## AlN, interstitial Mg atom, neutral charge state
HSE06 results
on-site force constant of Mg (softest direction): 12.4 eV/Å²
on-site force constant of Mg (intermediate direction): 13.5 eV/Å²
on-site force constant of Mg (stiffest direction): 18.8 eV/Å²